| Crystal | Space group | Method | DOS within ~0.4 eV of E_F [states/eV per atom] |
|---|---|---|---|
| YAl2In3Te6 | #12 | DFT-HSE06 | 0.160 |